First-principles data

At the transition-state theory on PBEsol with r2SCAN+rVV10's prefactor level, a single Ir adatom on Ir(110)-(1×2), with missing rows (remark: the same calculation in r2SCAN+rVV10 missed its lab check on barriers; the prefactor is assumed, and may be tenfold off) shows a hop frequency per pathway in the second easiest direction at 100 °C of 2.6e-10 s⁻¹, a hop frequency per pathway in the second easiest direction at 250 °C of 0.00044 s⁻¹ and a hop frequency per pathway in the second easiest direction at 400 °C of 1.2 s⁻¹.

At the ωB97X-D3(BJ) level, the protolytic elimination of HCl from SnHCl + H2 to form SnH2 in the gas phase shows an entropy of activation at 298 K with respect to the free reactants (singlet channel, 1 bar standard state) of -111.8 J/(mol K) and a ΔZPE‡ (singlet, relative to separated reactants) of 6.2 kJ/mol.

At the LAK on r2SCAN geometries level, an O atom (bonded to 2 Ga and 1 Zn; 2.59 Å from the defect) at interstitial H (charge -1; as H on metal; nearest metals Ga at 1.6 Å, Ga at 2.3 Å, Ga at 2.8 Å, Ga at 2.9 Å and Zn at 3.0 Å) in amorphous Ga-Zn oxide (Ga:Zn = 5:1) (remark: such values missed their lab check; a learned potential made the glass; usually not the lowest form at this charge) shows a C_Q (e²qQ/h) of ¹⁷O of 5.11 MHz.

According to HSE06 ΔSCF on r2SCAN geometries, an O atom (neighbours Ga at 1.89 Å (which has 4 O), Ga at 1.90 Å (5 O), In at 2.33 Å (6 O), In at 2.48 Å (6 O)) in amorphous In-Ga-Zn oxide (In:Ga:Zn = 2:1:2) (defect-free, quenched sample 7) (remark: not checked against measurements; a learned potential made the glass) has a ΔEB(O 1s) with respect to the pristine-film O average of 0.81 eV.

At the r2SCAN+rVV10 with PBEsol's Born charges and ε∞ level, a (001) superlattice composed of the perovskites SrTiO3 and SrHfO3 (2 and 2 cation planes in turn, stress-free, space group Pmc21, pseudocubic axes a ≤ b, single domain at 0 K and fixed strain) (remark: this method missed its lab check; the cell is polar, so this may be a frozen ferroelectric's response; omits the quantum motion that keeps real SrTiO3 non-polar) shows a static relative permittivity εr (lowest principal value) of 30.6, an intermediate principal component of the diagonalized static dielectric tensor of 38.4 and an ε_static (largest eigenvalue) of 42.3.

According to rev-vdW-DF2, the reaction H2O* + I* → HI* + OH* on Al/Cu-terminated θ-CuAl2(101) (remark: not checked against measurements) has a reaction energy relative to isolated adsorbed species, without coadsorbate interactions of 0.80 eV.

According to ωB97M-V/SMD//B3LYP-D4 with no outer waters, aqueous [Hf(C3H6NO3)(OH)3(H2O)] (distorted octahedral, singlet, ligand bound by 1 alcohol O and 1 carboxyl O, protonated at amine N; ligand, in any protonation state: L-serinate) has an intrinsic atomic orbital (IAO) charge of the Hf atom of 1.66 e, an intrinsic atomic orbital charge on the L-serinate ligand of -0.33 e, a net charge on the water ligand from IAO population analysis of 0.19 e, an average intrinsic atomic orbital (IAO) charge per OH ligand of -0.51 e and an IAO charge on the most positive H of 0.439 e.

According to r2SCAN+rVV10, AlEt3 adsorbed on GaN(0001), with OH on three in four of the top Ga atoms and H2O on the rest (coverage 0.95 per nm², intact) (remark: not checked against measurements; the slab has an unscreened polarization field; counts from the monomer, though the vapour can be largely dimers; the surface is metastable, as it has a lower form; at best metastable, as a reacted form is lower in r2SCAN+rVV10) has an adsorbate binding energy Eb (more negative = stronger binding) of -1.34 eV.

At the PBEsol ΔSCF on r2SCAN+rVV10 geometries level, a Cl atom (in Cl4W; bonded to W, and to Ni of the surface; Cl-W 2.35 Å, Cl-surface Ni 2.43 Å) of reacted WCl5 (split into Cl4W (on Ni and Si) and Cl (on Si)) on bare NiSi(010), in the setting Pnma, whose b is the shortest axis (coverage 0.89 per nm²) (remark: not checked against measurements; the thin slab distorts; the surface is metastable, as it has a lower form; other products may be lower) shows a ΔBE(Cl 2p3/2) vs. Cl bonded to H in HCl(g) (adsorbate-free surface work function Φ added) of -3.98 eV.

According to HSE06 on r2SCAN geometries, an O atom (bonded to 2 In and 1 Ga; to 3 In and 1 Ga without the defect; 2.89 Å from the defect) at an O vacancy holding one H (charge -1; as H on metal; the missing O was bonded to 1 In and 2 Ga; nearest metals Ga at 1.7 Å, In at 2.0 Å, Ga at 3.0 Å, Ga at 3.5 Å and Ga at 3.5 Å) in indium gallium oxide (amorphous, 1 In per 1 Ga) (remark: such values missed their lab check; a learned potential made the glass; it may ionize in a larger cell; metals trap two of the electrons, and in HSE06 such forms are almost never as stable as charge +1; includes a lasting rearrangement of the glass) has a C_Q (e²qQ/h) of ¹⁷O of 4.60 MHz.

At the RPBE//rev-vdW-DF2 level, the reaction CH3O* + NH3* → CH3OH* + NH2* on Hf/N-terminated HfN(100) (remark: a lower minimum lies just before the saddle; the top lies below the separated reactants or products) shows an Ea relative to separately adsorbed reactants of 1.09 eV.

According to r2SCAN, interstitial C at the Σ3 (112)[1-10] STGB in fluorite CoSi2 (one solute atom per 1.04 nm²) (remark: not checked against measurements; it's nearly two separate defects in one place; the fracture surfaces are metastable) has a free-surface segregation energy from its most stable form, which pushes one Co off its site into an interstice, in bulk CoSi2 (negative if bound) (solute at its most stable site on either fracture surface) of -1.85 eV.

According to r2SCAN, Al substituting for Si at the coincidence interface of tetragonal MoSi2(110) with Ti-terminated TiN(111) (substituting on the most compressed Si site, one solute atom per 0.71 nm², matched at 4:9 surface cells, rotated by 0.1°, TiN strained by 0.9% and 0.6%) (remark: not checked against measurements; an idealized interface, with no sites tried inside the TiN) has a bulk-to-segregation-site energy difference for the solute, substitutional in bulk MoSi2 as reference (negative = exothermic segregation) of 0.37 eV.

At the r2SCAN level, a free-standing 1.34 nm diameter [100] nanowire of Os2Al3 in I4/mmm (32 atoms per repeat, as Al19Os13) (remark: not checked against measurements; magnetic here, unlike the bulk, perhaps spuriously) shows an energy per atom relative to the bulk crystal at 0 K (excess atoms referenced to Os metal) of 0.663 eV per atom and an excess energy normalised by nominal surface area (T = 0 K, extra atoms referred to osmium metal) of 2.60 J/m^2.

According to HSE06, an In atom occupying a Hf lattice site paired with a Ti atom occupying a Hf lattice site in monoclinic HfO2 in P21/c (charge 0, spin 1/2, about C1 symmetry, nucleus: Ti with 7 O at 1.89 to 2.27 Å, part of the defect, 2.05 Å from the atom with the most spin) (remark: transition-metal guests' couplings missed their lab check; a lower, rearranged state exists; much of the isotropic part may be the PAW potential's error; the orbital term is left out, and may be large) has a ⁴⁷Ti principal hyperfine coupling constant (smallest in magnitude) of 3.02 MHz, an intermediate-magnitude principal value of the ⁴⁷Ti hyperfine tensor of 3.68 MHz, a largest-magnitude principal value of the ⁴⁷Ti hyperfine tensor of 3.87 MHz and a core correction A1c to the isotropic ⁴⁷Ti HFCC of -1.83 MHz.

According to r2SCAN, a regular silicon-silicon bond near the interface of SiO2 with (001) silicon (structural model 3) (1.6 Å into the Si from interface 1, total charge 0, reaction: Si-Si + H2S → Si-SH + H-Si) (remark: one path at one site in one model; an end point may not be fully relaxed; more than one step, with one saddle converged; the products have a lower arrangement; not checked against measurements) has a barrier height for the reverse reaction of 0.98 eV.

According to r2SCAN on HSE06 geometries, Mn on Si's site in 3C-SiC in F-43m (3C polytype, charge 0, spin 3/2, about Cs symmetry, nucleus: Si with 4 C at 1.85 to 1.89 Å, 3.13 Å from the atom with the most spin) (remark: the isotropic part lacks core polarization) has an isotropic hyperfine interaction with the ²⁹Si nucleus of -12.7 MHz and a ²⁹Si dipolar hyperfine coupling T (A∥ = a_iso + 2T) of -0.91 MHz.

According to G0W0@ωB97X-D3(BJ)//ωB97X-D3(BJ), gaseous CoCp(OH2) (name: aqua(cyclopentadienyl)cobalt) (remark: not checked against measurements) has an ionization energy of occupied level 13, counted from the highest, degenerate levels grouped of 14.8 eV, an ionization energy of occupied level 14, counted from the highest, degenerate levels grouped of 16.7 eV, an ionization energy of occupied level 15, counted from the highest, degenerate levels grouped of 16.9 eV, an ionization energy of occupied level 16, counted from the highest, degenerate levels grouped of 17.1 eV, an ionization energy of occupied level 17, counted from the highest, degenerate levels grouped of 20.6 eV and an ionization energy of occupied level 18, counted from the highest, degenerate levels grouped of 21.6 eV.

According to r2SCAN ΔSCF on r2SCAN+rVV10 geometries, a Mo atom (in ClMoO2; bonded to 2 O and Cl, and to 2 O of the surface) of reacted MoO2Cl2 (split into ClMoO2 (on O and Y) and Cl (on Y)) on bixbyite-phase Y2O3(111) after hydroxylation, with 3.1 OH/nm² in bridging positions (coverage 0.52 per nm²) (remark: its lab check passed, but had no case like this; its calibration, in a metal, may not carry over; other products may be lower; less sure, as electrons probably drifted into a level that the hole pulls down; functionals disagree widely; less sure for a transition metal in a compound) has a Mo 3d5/2 core ionization energy (relative to the vacuum level of the surface with no adsorbate, calibrated using one experimental peak) of 236.03 eV.

At the rev-vdW-DF2 level, an ordered monolayer of the amine C10H6F17N (R-NH2 → RNH2*, R = 1H,1H,2H,2H-perfluorodecyl) on clean Al(111) (3.63 molecules per nm², 1 per cell) (remark: not checked against measurements; a thicker slab binds a little more weakly) shows a ΔE_rxn per molecule (vs uncoated surface + gas, negative if favourable) of -1.40 eV and a ΔE_rxn per unit area (vs uncoated surface + gas, negative if exothermic) of -5.1 eV/nm².

According to PBEsol on rescaled r2SCAN geometries, a pair of carbon and oxygen interstitials in Rh in Fm-3m (108-site supercell, 4.15 Å apart, sharing no host neighbours, C beside 6 Rh, O beside 4 Rh) (remark: not checked against measurements; may not be converged with the cell's size) has a binding energy (positive for attraction) of 0.025 eV.

At the ωB97M-V with measured sublimation enthalpies and rev-vdW-DF2's formation energy of the solid level, the reaction Ti(N(CH3)2)2Cl2(g) + 3 SiH3Cl(g) → TiSi2(s) + 2 CH3NCH2(g) + SiCl2(g) + 4 H2(g) + 3 HCl(g) (remark: this method missed its lab check) shows a reaction enthalpy at 298 K of 5.15 eV.

At the r2SCAN-D4//ωB97X-D3(BJ) level, an intermediate in the gas-phase ligand metathesis Hf(CH3O)4 + SiH2Cl2 → Hf(CH3O)3Cl + SiH2ClOCH3 (singlet, with both the old and the new bonds) (remark: not checked against measurements) shows a ΔH_298 with respect to the isolated reactants of -35.4 kJ/mol.

At the r2SCAN+rVV10 level, a vacancy of B beside O on N's site in free-standing monolayer h-BN (remark: the conduction band edge is a weakly bound state; an unsure charge correction; such values missed their lab check) shows a (-/2-) charge transition level below the CBM of -0.58 eV.

At the harmonic transition-state theory on r2SCAN+rVV10//rev-vdW-DF2 level, the reaction Pt(CH3)3(Cp)* → Pt(CH3)3* + (Cp)* on Si-terminated PtSi(011) (axes b < a < c) precovered with 5.7 Cl per nm² (1.58 nm² cell) (remark: the same calculation in rev-vdW-DF2 missed its lab check on clean surfaces' barriers; the surface itself rearranges; the layer rearranges into a higher form than its reference, and a lower one may exist; DFT didn't follow the whole path; may be too fast, as any rise to the separated fragments isn't counted) shows a log10(kf/s⁻¹) at 200 °C of 0.1, a log10(kf/s⁻¹) at 300 °C of 2.2, a log10(kf/s⁻¹) at 400 °C of 3.6 and a log10(reaction probability per collision from the gas) at 300 °C, site blocking by the layer ignored of -11.7.

At the r2SCAN level, vacancy-mediated migration of Au in Mo3Al in Pm-3n (on Mo's site, paired with a vacancy of Mo) (remark: this method missed its lab check; an upper bound) shows an activation energy for diffusion with a frozen-in vacancy concentration of 2.27 eV.

According to G0W0@ωB97X-D3(BJ)//ωB97X-D3(BJ), gaseous AsO(OH) (name: hydroxooxoarsenic) has an ionization energy of occupied level 1, counted from the highest, degenerate levels grouped of 10.9 eV, an ionization energy of occupied level 2, counted from the highest, degenerate levels grouped of 11.8 eV, an ionization energy of occupied level 3, counted from the highest, degenerate levels grouped of 12.4 eV, an ionization energy of occupied level 4, counted from the highest, degenerate levels grouped of 13.8 eV, an ionization energy of occupied level 5, counted from the highest, degenerate levels grouped of 14.3 eV and an ionization energy of occupied level 6, counted from the highest, degenerate levels grouped of 16.4 eV.

At the rev-vdW-DF2 level, the band of the C-C stretch of CH bonded to two C and Ru (mixed with the bend of CH bonded to two C and Ru; the 2nd highest in wavenumber of 5 such; 2 modes per cell) at the reacting site after the step RuCp2 → Ru(C5H5)* + C5H5* on clean Ru(0001) (1.0 nm² cell) (remark: such values missed their lab check in r2SCAN+rVV10; the product may have lower forms) shows a harmonic vibrational frequency (intensity-weighted average) of 1270 1/cm.

According to rev-vdW-DF2, SiCl3N(CH3)2* → SiCl2N(CH3)2* + Cl* on Si-terminated HfSi(210) (b < c < a) (remark: this method missed its lab check) has a transition-state energy relative to the adsorbed reactant of 0.11 eV and a TS energy vs. gas-phase reactant of -0.81 eV.

At the PBEsol on r2SCAN geometries level, C on O's site (0.4 Å outside the electrode's outer plane; nearest its centre are C at 0.0 Å, Ti at 2.1 Å and Al at 2.1 Å) in a stack of a-HfO2 between two Ti3AlC(001) contacts (remark: atoms' shifts narrowly missed their lab check; one small model of the interface; includes a wider rearrangement of the stack; atoms move off their sites; the stack's own moments are left out) shows a change in Ti 2p binding energy on introducing the defect (initial-state model, 2-atom average at 3.8 Å from the defect centre) of 0.03 eV, an initial-state Ti 2p core-level shift (CLS) in binding energy due to the defect for a single atom at 3.9 Å from its centre (lower in value of 2 inequivalent sites there) of -0.07 eV and a defect-induced ΔEB(Ti 2p) (initial state, one atom 3.9 Å from the defect center, higher of 2 distinct values there) of 0.00 eV.

At the optB86b-vdW on r2SCAN geometries level, vacancy-mediated migration of Sc in Ta2AlC in P63/mmc (starting from Sc on Al's site and a vacancy of Al, whose lowest pair has Sc moved to Ta's site) (remark: not checked against measurements; activation energies built on it missed their lab check) shows an Em in the (001) plane of 1.08 eV and an energy of the highest solute–vacancy exchange transition state above the lowest-energy solute–vacancy pair of 1.08 eV.

According to r2SCAN, He at a vacancy trap on the Ir sublattice of IrO2 in P42/mnm (He next to 6 O) (remark: not checked against measurements) has a vacancy trapping energy of interstitial helium neglecting zero-point energy (positive when trapping is favorable) of 1.04 eV and an E_bind(He_i–vacancy) incl. ZPE (attraction positive) of 1.05 eV.